Simulation summary

## tetragonal Ba$_4$Bi$_2$CaO$_2$ in P4/mmm, #123
MACE-MPA-0 (machine-learned potential) results
cell volume per atom: 33.9 Å³/atom

## trigonal BiCdF$_6$Li in P3, #143
SCAN+rVV10 results
formation energy from the elements: -2.67 eV per atom

## trigonal CaGa$_2$Pd$_2$Sr in P$\bar{3}$m1, #164, in the SrCaAu$_2$Ga$_2$ lattice
HSE06 results
lowest q = 0 optical phonon frequency ν$_{opt}$ (minus sign if imaginary): 56.51 cm^-1

## Sn2Ge9Si in P3m1
r2SCAN results
cell volume per atom: 24.6 Å³/atom